First-principles data

[r2SCAN+rVV10 on rescaled rev-vdW-DF2 geometries] one Mg atom filling a single Mo vacancy 3.1 Å beneath the Si-terminated (112) facet of tetragonal-phase MoSi2 (remark: the same calculation in rev-vdW-DF2 missed its lab check on pure metals; a host atom moved far off its site): substitution energy E_sub (Mg on the Mo site, elemental solid reference states) = 2.86 eV, ΔE_seg (this site minus the equivalent site at 5.0 Å depth) = -0.38 eV
[harmonic transition-state theory on r2SCAN+rVV10//rev-vdW-DF2] the reaction C2H5* → C2H4* + H* on W(110) (remark: the same calculation in rev-vdW-DF2 missed its lab check on barriers): decadic logarithm of the forward rate coefficient in s⁻¹ at 200 °C = 11.2, decadic logarithm of the forward rate coefficient in s⁻¹ at 300 °C = 11.5, decadic logarithm of the forward rate coefficient in s⁻¹ at 400 °C = 11.7, log10 of the reverse rate coefficient in s⁻¹ per surface site at 300 °C, for unit coverages of the reacting species = 3.7
[HSE06 on r2SCAN geometries] amorphous InGaZnO4 of low density (4.75 g/cm³), Zn atom (bonded to 4 O; 2.41 Å from the defect) at interstitial H (charge -1; as a hydroxyl; nearest metals Ga at 2.3 Å, Zn at 2.4 Å, In at 2.6 Å, Zn at 2.9 Å and In at 3.0 Å) (remark: such values missed their lab check; a learned potential made the glass; metals trap two of the electrons, and in HSE06 such forms are almost never as stable as charge +1): electric quadrupole interaction constant C_Q(⁶⁷Zn) = -24.6 MHz
[DD-PBE0 on HSE06 geometries] quartz (silicon(IV) oxide) (P3221), Mg_{Si}-As_{Si} complex, charge 0, spin 1/2, about C1 symmetry, nucleus: Mg with 4 O at 1.81 to 1.92 Å, part of the defect, 1.9 Å from the atom with the most spin (remark: HSE06, which gave the structure, may spread the hole too far): ²⁵Mg nuclear quadrupole coupling constant = -18.6 MHz, Voronoi atomic spin population ρ = -0.010 electrons
[HSE06 ΔSCF on r2SCAN+rVV10 geometries] silicon (100) surface in the 2×1 reconstruction with one hydrogen atom bonded to each dimer atom, N atom (in C12H30HfN3; bonded to 2 C and Hf; one of 3 alike) of the adsorbed product of the step Si-H* + Hf(NEt2)4 → Si-Hf(NEt2)3* + HNEt2, 0.85 nm⁻² coverage (remark: not checked against measurements; the product may have lower forms): core-level N 1s binding-energy shift (relative to N bonded to 2 C and Hf in gaseous Hf(NEt2)4) = 0.11 eV
[DD-PBE0 on HSE06 geometries] monoclinic hafnium(IV) oxide, N_{O}-N_{O} complex, charge +2, spin 1, on the O site with 3 Hf at a mean 2.08 Å and the O site with 3 Hf at a mean 2.08 Å, about C1 symmetry, nucleus: Hf with 6 O at 2.03 to 2.27 Å and 1 N at 2.33 Å, 3.11 Å from the atom with the most spin, mean of 2 alike: Voronoi atomic spin population ρ = 0.038 electrons
[hybrid DFT (HSE06)] wurtzite AlN with Li on 16.7% of the cation sites and V on 16.7% of the cation sites, stress-free, one quasi-random Al32Li8V8N48 cell (remark: not checked against measurements; only r2SCAN+rVV10 found the lowest electronic state): unit-cell parameter a = 3.149 Å, unit-cell edge c = 4.957 Å
[DFT (r2SCAN)] surface Al vacancy on Al-terminated Al4Ca(112) (I4/mmm phase), bulk-truncated surface, most stable termination (remark: this method missed its lab check on pure metals' adatoms; a lower path may exist; uses lower magnetic states in which it wasn't relaxed): migration energy perpendicular to [-110] = 1.19 eV, activation energy for diffusion perpendicular to [-110] (formation + migration), stoichiometric crystal at 300 °C = 2.06 eV
[HISS] interstitial H atom close to the interface between SiO2 and Si(001) (model no. 2), 0.4 Å into the Si from interface 2, bonded to 2 Si at charge +1, bonded to 1 Si at charge -1, Fermi level at the VBM of Si, against H2 molecules (remark: one site in one model; its depth differs with its charge; not checked against measurements): E_f (q = +1) = 0.11 eV
[rev-vdW-DF2//r2SCAN+rVV10] clean Ru(0001) surface, reaction [C5H7O2]* + Ru(chd)(CO)3 → [C5H7O2]Ru(chd)(CO)2* + CO (Ru(chd)(CO)3 = tricarbonyl(1,3-cyclohexadiene)ruthenium) at a full inhibitor layer of acetylacetone (enol) (bound by Hacac → C5H7O2* + ½ H2; 2.5 per nm²), less one molecule per cell,, A = 1.57 nm² per cell (remark: not checked against measurements; an unconfirmed saddle): transition-state energy relative to the separated reactants = -0.08 eV, Ea from the adsorbed state = 2.53 eV
[B3LYP-D4/C-PCM with no outer waters] aqueous [Fe(NH2OH)3(H2O)3]³⁺, octahedral, sextet, ligand bound by 3 O on N, protonated at amine N ×3; ligand, in any protonation state: hydroxylamine: O-H bond distance (most positive H) = 0.973 Å, zero-point energy = 542.8 kJ/mol, coordination number of Fe = 6
[LAK on r2SCAN geometries] a-InGaO (In:Ga = 3:1), O atom (bonded to 2 In and 1 Ga at 1.89 to 2.15 Å), pristine, quenched model 1 (remark: such values missed their lab check; a learned potential made the glass): ¹⁷O C_Q = 3.57 MHz
[r2SCAN+rVV10] clean MgO(100) slab, O atom (bonded to H and C, and to Mg of the surface) of intact adsorbed HCOOH, 0.71 nm⁻² coverage (remark: at best metastable, as a reacted form is lower): interatomic distance between bonded O and H atoms = 0.97 Å, interatomic distance between bonded O and C atoms = 1.50 Å, adsorbate–surface O–Mg bond length = 2.08 Å, height along the surface normal, measured from the adsorbate-free slab's topmost heavy atom = 2.0 Å
[RPBE//rev-vdW-DF2] the reaction CHC* → C2* + H* on Al-terminated Al3Ta(110) (remark: not checked against measurements): ΔE of reaction with adsorbates at infinite separation = 0.83 eV
[r2SCAN on r2SCAN+rVV10 geometries] bare TiN(100), intact adsorbed SiMe3(OMe), coverage 0.86 per nm²: work function with the adsorbate present = 2.05 eV
[DFT (r2SCAN)] platinum-electrode stack, Pt(111)/a-Al2O3/Pt(111), with one oxygen vacancy, 2.3 Å from the terminating plane of the electrode at interface 1, local bonding 2 Al + 1 Pt, density per area 9.9×10¹³ cm⁻² (remark: one site in one model; only metastable here): defect-to-electrode electron transfer (Bader charge analysis) = 1.14, shortest Al-Pt distance across the vacancy = 2.72 Å
[ωB97M-V//ωB97X-D3(BJ)] gas-phase dissociation SeMeBr⁻ → SeBr⁻ + CH3 (remark: not checked against measurements): dissociation energy (T = 0 K) = 1.72 eV
[PBE0-D3(BJ)//ωB97X-D3(BJ)] the gas-phase dissociative ionization e⁻ + TaF2(NH2) → TaF(NH2) + F⁺ + 2 e⁻ (remark: not checked against measurements; a ground state's spin is unsure): 0 K thermochemical threshold energy = 23.86 eV
[r2SCAN-D4//ωB97X-D3(BJ)] dissociative ionization of gaseous WFCl5 into WFCl4 + Cl⁺ + 2 e⁻ by electron impact (remark: not checked against measurements): 0 K thermochemical threshold energy = 15.60 eV
[r2SCAN+rVV10] wurtzite Ga0.75Sc0.25N containing 16.7 at.% yttrium relative to total cations, fully relaxed, single Ga28Sc12Y8N48 SQS (remark: not checked against measurements): longitudinal bulk acoustic wave velocity along the c axis, open circuit = 6.61 km/s
[RPBE] diffusion of the interstitial H along the Σ5 (310)[001] symmetric tilt grain boundary in CsCl-type IrAl (remark: not checked against measurements): E_seg relative to the same defect in bulk IrAl (negative = bound) = -1.42 eV
[rev-vdW-DF2] CH3CCH3 adsorbed on the (110) facet of Al3Ti with Al as the terminating layer: nearest surface Al distance from adsorbate C = 2.02 Å, d_max(C-H) within the adsorbate = 1.11 Å, intra-adsorbate C–C bond length = 1.53 Å
[DFT (r2SCAN)] an O vacancy with added N near the interface of amorphous Al2O3 on bixbyite In2O3(001), 1.9 Å into the amorphous Al2O3 from interface 1 (remark: one site in one model; includes a wider rearrangement of the stack; a lower structure may be missing; not checked against measurements): ΔE_pass (vs. molecular N2, EF at bixbyite In2O3 midgap, negative if exothermic) = 3.86 eV, passivation reaction energy (negative if exothermic) from NH3, releasing 3/2 H2 (Fermi level at mid-gap of bixbyite In2O3) = 4.85 eV
[PBE0-D3(BJ)//ωB97X-D3(BJ)] gas-phase dissociation nPrCOOH → CH3CH2CH2CO2 + H, parent molecule: butyric acid (remark: not checked against measurements): bond dissociation energy at 0 K = 4.43 eV
[DFT (PBEsol)] Ba-doped SrTiO3 perovskite (1 Ba replacing Sr per 4 f.u.), (001) epitaxial film at a biaxial misfit strain of -1%, P4mm phase, pseudocubic axes chosen so that a ≤ b (remark: the same calculation in PBEsol on the r2SCAN+rVV10 structure missed its lab check; for one orientation of the dopants; its symmetry isn't settled): high-frequency dielectric constant along a = 6.28, ε∞ (E ∥ b) = 6.28, high-frequency relative permittivity parallel to the c axis = 5.78
[LAK on r2SCAN geometries] a-InZnO (In:Zn = 1:3), O atom (bonded to 4 Zn; 2.98 Å from the defect) at interstitial H (charge +1; as a hydroxyl; nearest metals Zn at 2.3 Å, In at 2.5 Å, Zn at 2.7 Å, Zn at 2.7 Å and Zn at 2.8 Å) (remark: such values missed their lab check; a learned potential made the glass; includes a lasting rearrangement of the glass): ¹⁷O C_Q = -1.80 MHz
[PBE0-D3(BJ)//ωB97X-D3(BJ)] gaseous CHClBr2, name: dibromochloromethane: vertical ionization energy = 10.25 eV
[LAK + Boltzmann transport with a constant relaxation time] B20 rhodium monosilicide, after r2SCAN structural relaxation (remark: the same calculation in r2SCAN missed its lab check on Hall coefficients for a constant mean free path; the mean Hall coefficient's sign depends on the scattering that is assumed): ordinary low-field Hall coefficient RH at 295 K (negative for electrons) = -46.3 ×10⁻¹⁰ m³/C
[PBEsol on r2SCAN geometries] tungsten monocarbide (P-6m2), point defect Li_{W} (remark: not checked against measurements): Li impurity formation energy, referenced to bulk Li and bulk W = 4.43 eV
[r2SCAN+rVV10//rev-vdW-DF2] CNH* → NH* + C* on Ir(111) (remark: not checked against measurements): ΔE of reaction with adsorbates at infinite separation = -0.45 eV
[RPBE] Ni (Fm-3m), Ru on Ni's site at the 1/2⟨110⟩ edge dislocation, Burgers vector 1/2⟨110⟩, line along ⟨112⟩, glide plane (111), one defect per 8.7 Å of line: Ru nearest-neighbour distance at the dislocation core = 2.47 Å, Löwdin Q(Ru), core site = -0.16 e, Hirshfeld moment on the Ru atom at the dislocation core = 0.96 Bohr magnetons, distance of the lowest-energy site from the dislocation core centre = 1.8 Å, excess Voronoi volume of the lowest-energy site, evaluated in the undecorated dislocation core = 5.5 %
[HSE06 ΔSCF on r2SCAN+rVV10 geometries] GaN(0001), with three Cl for every four top Ga atoms, surface Cl atom (bonded to Ga; level with the surface's top heavy atom; one of 3 alike) (remark: its lab check passed, but had no case like this; the slab has an unscreened polarization field): Cl 2p3/2 XPS binding energy on the vacuum scale with single-line experimental calibration = 204.40 eV